Ba2HgSbBi [Cmc21, No. 36], +0.75% (001) biaxial strain by DFT (r2SCAN) → unit-cell edge length a 5.024 Å, b-axis length 18.84 Å, c-axis length 8.310 Å, volumetric mass density 6.807 g/cm^3, mean nearest-neighbour distance 3.220 Å, shortest Ba–neighbor distance in the first coordination shell 3.458 Å
HfNb2Pd15Si3 [Cmmm, No. 65], -1.6% [010] uniaxial strain by DFT (r2SCAN) → unit-cell edge length a 5.610 Å, b-axis length 16.54 Å, c-axis length 6.915 Å, volumetric mass density 10.58 g/cm^3, mean nearest-neighbour distance 2.531 Å, shortest Si–neighbor distance in the first coordination shell 2.442 Å